Computed values

Within r²SCAN on HSE06 geometries, a pair made of a missing O atom and a C atom occupying an O lattice site in ferroelectric orthorhombic hafnium dioxide (charge +3, spin 1/2, on the O site with 3 Hf at a mean 2.10 Å and the O site with 4 Hf at a mean 2.18 Å, about C1 symmetry, nucleus: Hf with 5 O at 2.05 to 2.13 Å and 1 C at 2.20 Å, 2.2 Å from the atom with the most spin) (remark: the electron may be partly the host's own) is found to have a N↑ − N↓ in the atom's Voronoi cell of 0.056 electrons.
The In–vacancy pair in germanium (at the measured lattice, charge 0, spin 1/2, about C2h symmetry, nucleus: Ge with 3 Ge at 2.45 to 2.49 Å and 1 In at 2.90 Å, 3.8 Å from the atom with the most spin, mean of 4 alike) was studied in r²SCAN on HSE06 geometries (remark: probably depends on the cell's size; sensitive to the k-mesh), where its N↑ − N↓ in the atom's Voronoi cell equals 0.021 electrons.